Simulation summary

We ran r2SCAN on MnCo4B2P [No. 140] (remark: the magnetic order is undecided) and found that its largest atomic moment is 2.86 μB, its magnetisation is 1.02 T, its size of the spin polarisation at Fermi level is 3 % and its lead of parallel spins over the best other order is 0.0 meV per magnetic atom.

Experimentally, FeTiO3 (ilmenite, R-3) has an ordered moment of 4 μB (for Fe). When FeTiO3 [No. 71] is calculated with r²SCAN+U, the largest atomic moment is 3.70 μB, the magnetisation is 0.45 T and the lead of parallel spins over the best other order is -9 meV per magnetic atom.